First-principles data

r2SCAN with HSE06 band edges gives H_i in Ca4GeN4 in P2_1/c, monoclinic (in the growth that favours it most) a defect formation energy E^f for a mid-gap Fermi level of 0.24 eV.